* rutile TiO2 with 2 Sc_Ti and 1 V_O per 8-f.u. cell, pseudomorphic (110) film on MoO2, lowest-energy arrangement identified, monoclinic Cm, parent rutile axes, a ≤ b: PBEsol on r²SCAN+rVV10 geometries (remark: this method missed its lab check; for one orientation of the dopants) clamped-ion permittivity ε_∞,a 5.17, high-frequency dielectric constant along b 5.11, high-frequency dielectric constant along c 5.99
* amorphous AlOF model, ligand transfer F* + Si(CH3)4 → CH3* + SiF(CH3)3, which hands CH3 to a top Al atom (originally bonded to 4 F and 2 O), A = 1.39 nm² per surface cell: r²SCAN+rVV10 (remark: one site of one small amorphous model; the starting site has a lower form) carbon-aluminum distance in the transition-state geometry, for the bond that forms 2.01 Å, silicon-fluorine distance in the transition-state geometry, for the bond that forms 2.00 Å, Si-C separation at the saddle point (bond broken in the reaction) 2.60 Å, F-Al separation at the saddle point (bond broken in the reaction) 3.21 Å, lower limit of the imaginary vibrational frequency at the transition state 127 cm⁻¹